DFT (PBE) gives ZrCo6Ge6 (P6/mmm) a mean density of states in a window of roughly ±0.4 eV centred on EF of 0.769 states/eV per atom.
DFT (PBE) predicts that Heusler LiRhGa2 has a mean density of states in a window of roughly ±0.2 eV centred on EF of 0.375 states/eV per atom and an avg. Fermi velocity vF of 8.431 10⁵ m/s.
DFT (LDA) gives NbMo2ReS8 (P3m1) (+3% biaxial strain in the (0001) plane) a total magnetic moment per atom of 0.00 μB per atom.
DFT (PBEsol) gives WMo2 (P-3m1) (-1% biaxial strain in the (0001) plane) (remark: without LO-TO splitting) a maximum zone-center phonon frequency (no LO-TO splitting) of 250 1/cm.
LDA+U gives Sr2MnFeO6 (P4/mmm) (+2.25% shear strain between [110] and [001]) a mean density of states in a window of roughly ±0.2 eV centred on EF of 0.208 states/eV per atom, a spin polarisation of the electronic states near the Fermi level of 9.95 % and a maximum local spin moment of 3.622 μ_B.
WC predicts that SrCaAsBr (P4/mmm) has a volume per atom of 28.6 A^3/atom.
PET-OMat-S (machine-learned potential) gives Mo3Ni3Ge2Si (P-6, hexagonal) a formation energy of -0.26 eV/atom.
WC predicts that Ba2HfZrP4 (P4mm, tetragonal) (remark: doubtful) has a mean density of states in a window of roughly ±0.2 eV centred on EF of 0.064 states/eV per atom.
r2SCAN+rVV10 predicts that orthorhombic SiSe2 (Ibam, orthorhombic) has a directional harmonic mean hole mass ⟨1/mh*⟩⁻¹ of 1.285 m0.
DFT (PBEsol) gives TaRePb2Si2 (C2/m, monoclinic) a crystallographic density Dx of 13.12 g/cm³, an avg. NN distance rNN of 2.789 Å, an a of 9.338 Å, a unit-cell parameter b of 3.473 Å, a c of 6.984 Å and a β angle of the conventional unit cell of 110.5 °.
DFT (PBE) predicts that RbLuSe2 (R-3m, rhombohedral) ([0001] axis strained uniaxially by +3%) has a lowest zone-centre optic mode frequency (negative when imaginary) of 56.80 1/cm.
HSE06@PBE predicts that Zn3TeO6 (R3, rhombohedral) ((0001) plane strained biaxially by -3.6%, remaining dimensions unchanged) has a calculated bandgap of 3.53 eV.
PBE+U gives Zn2VO4 (Imma, orthorhombic) an a of 6.017 Å, a unit-cell parameter b of 6.032 Å and a c of 8.564 Å.
DFT (PBEsol) gives a two-dimensional structure of FeCrO4 (uniaxial strain of +1.5% in the sheet plane, transverse to the shortest primitive vector) a total magnetic moment per atom of 0.67 μB per atom.
PBE+D3(BJ) predicts that BaCa3O4 (C2/m) (-2.25% biaxial strain in the (010) plane, other dimensions held) has a calculated bandgap of 2.83 eV.
PW91 predicts that Sr2HfSnO6 (P4/mmm) has a calculated minimum direct energy gap of 2.771 eV.